Computed values

Crystal; experimental value; Theory; Remark; Result
Fm-3m ThSe(100) on F-43m AlSb(110); -; r2SCAN+rVV10 with HSE06 band edges; this method failed a lab check: a barrier's change between two metals on one substrate; "electron barrier 0.738 eV; hole barrier 0.816 eV"
a-Hf₂Ta₂O₉ deposited on GaN; -; r2SCAN with hybrid band edges; "a learned potential made the glass; this method failed a lab check: barrier for electrons"; electron barrier 1.38 eV
Er3Si5 on CdSe(0001); -; r2SCAN with HSE06 band edges; "this method failed a lab check: a barrier's change between two contacts on one III–V crystal; this method failed a lab check: a barrier's change between two nitrides or other such compounds on Si or Ge; 4f levels left out"; "electron barrier 0.207 eV; hole barrier 1.21 eV"
Ga/ZnS(110) interface; -; r2SCAN with HSE06 band edges; "this method failed a lab check: a barrier's change between two contacts on one III–V crystal; this method failed a lab check: a barrier's change between two nitrides or other such compounds on Si or Ge"; "electron barrier 1.00 eV; hole barrier 2.36 eV"
Cd(0001) [P6₃/mmc]/AlSb(111)B [F4̄3m] stack, fit 2; -; r2SCAN+rVV10 with HSE06 band edges; this method failed a lab check: a barrier's change between two metals on one substrate; "electron barrier 1.25 eV; hole barrier 0.300 eV"
Sb/InAs(100) interface; -; r2SCAN with HSE06 band edges; "this method failed a lab check: a barrier's change between two contacts on one III–V crystal; this method failed a lab check: a barrier's change between two nitrides or other such compounds on Si or Ge"; "electron barrier -0.514 eV; hole barrier 0.764 eV"
Fm-3m InTe(100) on Fm-3m KCl(100), fit 2; -; r2SCAN+rVV10 with HSE06 band edges; this method failed a lab check: a barrier's change between two metals on one substrate; "electron barrier 3.27 eV; hole barrier 3.33 eV"
Hf(101̄0) [P6₃/mmc]/4H SiC(101̄0) stack; -; r2SCAN+rVV10 with HSE06 band edges; this method failed a lab check: a barrier's change between two metals on one substrate; "electron barrier 1.59 eV; hole barrier 1.55 eV"
Nb(110) contact to ML GeSe; -; r2SCAN+rVV10 with HSE06 band edges; "the sheet didn't stay whole; this method failed a lab check: a barrier's change between two contacts, against spectra"; "electron barrier 0.925 eV; hole barrier 0.945 eV"
In(110) [I4/mmm]/LiBr(100) [Fm3̄m] stack; -; r2SCAN+rVV10 with HSE06 band edges; this method failed a lab check: a barrier's change between two metals on one substrate; "electron barrier 2.86 eV; hole barrier 3.27 eV"
In(001) [I4/mmm]/MgF₂(100) [P4₂/mnm] stack; -; r2SCAN+rVV10 with HSE06 band edges; this method failed a lab check: a barrier's change between two metals on one substrate; "electron barrier 1.96 eV; hole barrier 7.68 eV"
Im-3m V(100) on Fm-3m MgO(100); -; r2SCAN+rVV10 with HSE06 band edges; this method failed a lab check: a barrier's change between two metals on one substrate; "electron barrier 1.64 eV; hole barrier 5.05 eV"
ScAl₃(100) [Pm3̄m]/HfO₂(111) [P2₁/c] stack; -; r2SCAN+rVV10 with HSE06 band edges; this method failed a lab check: a barrier's change between two metals on one substrate; "electron barrier 1.28 eV; hole barrier 4.39 eV"
Ag(111) [Fm3̄m]/ZnSe(111)A [F4̄3m] stack, fit 3; Ag on ZnSe: Schottky barrier for electrons 1.21 eV (300 K, n-type); r2SCAN+rVV10 with HSE06 band edges; this method failed a lab check: a barrier's change between two metals on one substrate; "electron barrier 0.999 eV; hole barrier 1.34 eV"
Ru(0001) [P6₃/mmc]/Ba₃MgNb₂O₉(112̄0) [P3̄m1] stack; -; r2SCAN+rVV10 with HSE06 band edges; this method failed a lab check: a barrier's change between two metals on one substrate; "electron barrier 0.581 eV; hole barrier 3.68 eV"
NiSi/In₂AsP(110) interface; -; r2SCAN with HSE06 band edges; "this method failed a lab check: a barrier's change between two contacts on one III–V crystal; this method failed a lab check: a barrier's change between two nitrides or other such compounds on Si or Ge"; "electron barrier -0.126 eV; hole barrier 0.876 eV"